{"compound": "AlCCo2Sc", "space_group": "Cmcm", "method": "DFT-r2SCAN", "mean interband ε″ (800–2500 nm)": 27}
{"compound": "Co2ZnZr", "space_group": "Fm-3m", "method": "DFT-r2SCAN", "bulk modulus K [GPa]": 130}
{"compound": "BaCuSn2Zn", "space_group": "I-4m2", "method": "DFT-r2SCAN", "interband ε2 at 0.5 eV": 34, "interband ε2 at 0.75 eV": 13, "interband ε2 at 1 eV": 12, "interband ε2 at 1.25 eV": 15, "interband ε2 at 1.5 eV": 16, "interband ε2 at 2 eV": 17}
{"compound": "NbNi2Se2Te", "space_group": "P2_1/m", "method": "r²SCAN+rVV10", "ΔEf [eV per atom]": -0.5}
{"compound": "AlInZr6", "space_group": "P4/mmm", "method": "DFT-r2SCAN", "ΔEf [eV per atom]": -0.3}
{"compound": "Ca2CdCl8Sn", "space_group": "P2/m", "method": "r²SCAN+rVV10 shifted to the HSE06 gap", "real part of the refractive index at 589 nm with the electric field 39° off the a axis": 1.87, "index of refraction at 589 nm for light polarized 39° from the c-axis": 1.90, "nb(589 nm)": 1.93}
{"compound": "Sb4Te3", "space_group": "R-3m", "method": "r²SCAN+rVV10", "stiffness coefficient c11 [GPa]": 82.8, "stiffness coefficient c12 [GPa]": 23.4, "stiffness coefficient c13 [GPa]": 22.4, "stiffness coefficient c33 [GPa]": 34.2, "stiffness coefficient c44 [GPa]": 27.9, "stiffness coefficient c14 [GPa]": -14.9}
{"compound": "Pt5Si", "space_group": "C2/m", "method": "DFT-r2SCAN", "plasma energy ħω_p [eV]": 4.05, "Fermi-surface rms average of vF [×10⁵ m/s]": 3.82, "interconnect figure of merit ρλ [×10⁻¹⁶ Ω m²]": 12.7, "minimum plasma frequency [eV]": 3.78, "maximum plasma energy ħω_p [eV]": 4.38, "product of bulk resistivity and mean free path (ρ0λ) along the optimal axis [×10⁻¹⁶ Ω m²]": 11.0}
{"compound": "TaV2", "space_group": "P63/mmc", "method": "DFT-r2SCAN", "volume-normalised absorption cross-section of a small spherical particle in water over 400–700 nm [μm²/μm³]": 9.2, "volume-normalised absorption cross-section of a small spherical particle in water over 700–1350 nm [μm²/μm³]": 3.1}
{"compound": "Ag3O4P", "space_group": "C2/c", "method": "DFT-r2SCAN", "4d-projected electron count per Ag site in the occupied bands": 9.9, "silver 4d band centre (filled states only, valence band top at zero) [eV]": -2.59, "3p-projected electron count per P site in the occupied bands": 1.1, "phosphorus 3p band centre (filled states only, valence band top at zero) [eV]": -6.61, "2p-projected electron count per O site in the occupied bands": 5.1, "oxygen 2p band centre (filled states only, valence band top at zero) [eV]": -4.46}
{"compound": "Bi2CaO5", "space_group": "P2_1/c", "method": "DFT-r2SCAN", "mean net atomic charge of Ca from Bader analysis [e]": 1.63, "mean net atomic charge of Bi from Bader analysis [e]": 2.20, "mean net atomic charge of O from Bader analysis [e]": -1.21}
{"compound": "Ga6MgZn", "space_group": "P4/mmm", "method": "DFT-r2SCAN", "real part of the relative permittivity at 633 nm": -21, "dielectric loss factor ε″ at 633 nm wavelength": 38}